{"compound": "PbSnO3 (lead metastannate)", "space_group": "R-3", "system": "(11-20) surface plane, 10.9 Å film", "method": "GGA-PBEsol", "E_vac − E_VBM [eV]": 6.23}